DFT results

At the DFT-PBEsol level, a slab model of the (10-10) surface of Sr5Mg (t_film ≈ 12 Å, surface ∥ parent {11-20}_hex, Cd replacing the outermost Sr) shows an average nearest-neighbor distance of 3.443 Å, a height difference Δz between the highest and lowest atoms of 10.09 Å and a d_NN between a substituted site and the rest of the film of 3.022 Å.
According to DFT (r2SCAN), the (100) surface of Ga3N2P (space group C2) (5.1 Å film) has an electron affinity of 4.38 eV.
At the hybrid DFT (HSE06) level, an Au atom occupying a Cu lattice site (Au_Cu) (5-fold site) in orthorhombic Sr2MgCu3As4 (space group C222) (1 out of 9) (remark: doubtful: it includes the strain energy of another functional's geometry) shows an energy of substitution of 0.35 eV.
At the r2SCAN+rVV10 level, neutral antisite Zr on the Ti sublattice (Zr_Ti) (site 2 of 3) in tetragonal ordered Zr0.25Ti0.75Fe (space group P4/mmm) (periodic cell with 32 atoms) (remark: doubtful) shows an electronic DOS in a window of about ±0.4 eV centered on the Fermi energy of 0.406 states/eV per atom.